Computed values

LaMoN₃(201) slab [P4mm] | DFT (r2SCAN) | specific surface energy 1.23 J m-2
OsSbO₄ [P2₁/m] | hybrid DFT (HSE06) | theoretical minimum direct band gap 1.88 eV
Mn₂Fe₃Ga [P3̄m1] | DFT (r2SCAN) | theoretical Eg 0.00 eV
BaSiH6 [R-3m] | DFT (r2SCAN) | density 3.19 g cm⁻³ | formation energy with respect to competing phases 18 meV atom⁻¹ | crystal binding energy relative to isolated atoms 2.89 eV per atom